First-principles data

Within r²SCAN, Pt$_{3}$Rh (Pm$\bar{3}$m) is found to have an electronic density of states near the Fermi level (within about 0.2 eV) of 1.743 states/eV per atom, a direction-averaged Drude plasma frequency of 8.164 eV and a (ρλ)_avg over directions of 3.724 10⁻¹⁶ Ω m².
Within v2-sregTM, Fe$_{5}$Ru (Cmmm) is found to have an electronic density of states near the Fermi level (within about 0.2 eV) of 0.903 states/eV per atom, a DOS spin polarization near E$_{F}$ of 38.99 % and a largest local spin magnetic moment μ$_{spin}$ of 2.536 μ_B.
HfPd5 (P2/m) was studied in r2SCAN+SOC, where its V/N equals 15.5 Å³/atom.
Within PBEsol, MgBeZn$_{2}$Te$_{4}$ (R3m) is found to have a formation enthalpy of -0.45 eV/atom.
HfO2 (Pca21) (-3% uniaxial strain along [010]) was studied in vdW-DF, where its E$_{strain}$ equals 10.03 meV per atom and its uniaxial stress (tension positive) equals -8.915 GPa.
Within optPBE-vdW, HfCuAl2 (C2/m) is found to have a theoretical E$_{g}$ of 0.00 eV.
GaNbO$_{4}$ (gallium orthoniobate) (I$\bar{4}$) (-1% uniaxial strain along [110]) was studied in GW (G₀W₀@HSE06), where its theoretical E$_{g}$ equals 7.56 eV.
Within r²SCAN, Hf$_{2}$NbVN$_{2}$ (Pm) is found to have a room-temperature resistivity of 47.6 μΩ cm.
LiNa2BrI2 (Cmcm) was studied in PBEsol, where its mean electronic dielectric constant ε$_{∞}$ equals 3.535 and its n$_{avg}$ (long-wavelength limit, mean over directions) equals 1.880.
TeSe$_{2}$ (C2) was studied in optB88-vdW (remark: doubtful: it relaxed to a cell whose proportions differ from the given one's by over 8%), where its theoretical E$_{g}$ (direct) equals 0.345 eV.
Gd2B (R-3m) was studied in HSE06, where its theoretical E$_{g}$ equals 0.00 eV.
Within DD-r2SCANH, ordered K$_{0.5}$Na$_{0.5}$CuSe (P$\bar{3}$m1) is found to have a theoretical E$_{g}$ of 1.40 eV.